DFT results

α-cristobalite SiO$_2$(101) with 4.9 single silanols per nm², after replacing 1.2 OH per nm² by Cl, reaction OH(surface) + 1/2 Cl2(g) → Cl(surface) + 1/2 O2(g) + 1/2 H2(g), 1.63 nm² supercell
functional: r2SCAN+rVV10
remark: not checked against measurements
cumulative average reaction energy up to this coverage, starting from zero: 1.71 eV

cleavage of the SbCl$_2$–I bond in gas-phase SbCl$_2$I
functional: r2SCAN-D4//ωB97X-D3(BJ)
remark: not checked against measurements
bond dissociation energy at 0 K: 2.16 eV

Si(111), with one H on each top Si atom, N atom (in C9H24HfN3; bonded to 2 C and Hf; one of 3 alike) of the adsorbed product of the step Si-H* + Hf(NEtMe)4 → Si-Hf(NEtMe)3* + HNEtMe, coverage 0.87 per nm²
functional: PBEsol ΔSCF on r2SCAN+rVV10 geometries
remark: not checked against measurements; the product may have lower forms
N 1s core-electron binding energy (CEBE) relative to that of N with 2 C and one Hf as bonded neighbors in the free TEMAH molecule: 0.19 eV

otherwise H-terminated 4H-SiC(0001) with bilayer steps, reaction CH3* + H* → CH2* + H2(g) (elimination from an adsorbed fragment; the group's H leaves with the other site's H) at an atom of a step's edge and the lower terrace's nearest (C-CH3 and Si-H), 2.62 nm² supercell
functional: r2SCAN+rVV10
remark: not checked against measurements
energy change of reaction, final state = separated products: 2.05 eV
surface reaction energy excluding product desorption: 2.01 eV
energy of desorption of the gaseous product: 0.04 eV

copper dialuminide (CuAl$_2$) in I4/mcm, point defect W$_\text{Cu}$
functional: DFT (r2SCAN)
partial charge on tungsten from Bader analysis: -3.71 e
W magnetic moment: 0.0 μB
trace of the relaxation volume tensor: 10.7 Å^3
minimum W-Cu distance: 2.49 Å
minimum W-Al distance: 2.60 Å

stack of amorphous SiO2 on β-Ga2O3(-201), interface number 2
functional: DFT (r2SCAN)
remark: one small model of the interface; the same calculation in HSE06 missed its lab check
valence band offset (VBM of β-Ga2O3 less that of amorphous SiO2): 0.33 eV
conduction band offset (CBM of amorphous SiO2 less that of β-Ga2O3): 3.01 eV

H interstitial in amorphous Ga-Zn-O (Ga:Zn = 2:1), independent structural model 3 with 168 atoms
functional: DFT (r2SCAN)
remark: a learned potential made the glass; not checked against measurements; the RPA puts such levels lower in energy
depth of the (+1/-1) level below the conduction band edge with each charge state at its most stable site and only the hydride counted at -1: -0.56 eV
E$_{CBM}$ − ε(+1/-1), each charge state in its own ground-state site: -0.46 eV

HCHO(ads) → HCO(ads) + H(ads) on Si-terminated tetragonal MoSi$_2$(112)
functional: harmonic transition-state theory on optB88-vdW//rev-vdW-DF2
remark: the same calculation in rev-vdW-DF2 missed its lab check on barriers
log₁₀ of the forward rate constant k$_f$ (s⁻¹) at 200 °C: 1.5
log₁₀ of the forward rate constant k$_f$ (s⁻¹) at 300 °C: 3.5
log₁₀ of the forward rate constant k$_f$ (s⁻¹) at 400 °C: 4.9
common logarithm of the rate constant of the back reaction in s⁻¹ per site, at 300 °C and unit coverages: 4.8
log10 of the reactive sticking coefficient at 300 °C: 0.0